DFT results

With PBEsol, we obtain for orthorhombic SrMgZn2F8 (Cmmm, no. 65) a Hill shear modulus of 30.68 GPa, a VRH-averaged elastic modulus E of 82.62 GPa, a Poisson's ratio ν_H in the Hill approximation of 0.347, a longitudinal wave speed c_L in a polycrystal of 5.589 km s⁻¹ and a polycrystalline transverse sound velocity of 2.708 km s⁻¹.

Calculations on Mg5Se3Te2 (Imm2) with PET-OMAD-S (machine-learned potential) yield a formation energy per atom of -1.0 eV per atom.

With SCAN+rVV10, we obtain for chalcopyrite CdGeP2 (+0.5% biaxial strain in the (001) plane) a theoretical E_g^dir of 1.141 eV. Experimentally, unstrained CdGeP2 (I-42d) has a band gap of 1.8 eV (77 K, direct, E parallel c, photoluminescence).

With r2SCAN, we obtain for Ti2TaCd (Fm-3m) a theoretical density of 9.171 g/cm³, an average nearest-neighbor distance of 2.839 Å, an a-axis lattice constant of 6.556 Å and an average distance from the Cd site to its 8 nearest neighbors of 2.839 Å.

Calculations on At2Cl (C2) with rVV10 (remark: without LO-TO splitting) yield a top zone-centre optical mode of 234 cm-1.

Calculations on trigonal CaYZn2Ge2 (P-3m1, no. 164) (on the lattice of CaYCu2Ge2) with HSE06 yield a theoretical VBM–CBM gap of 0.0 eV.

Calculations on Na2TiF6 (P-31m) with HSE06 yield a theoretical VBM–CBM gap of 7.2 eV.

With LDA, we obtain for Bi3InSe6 (R3m) a formation energy per atom of -0.4 eV per atom.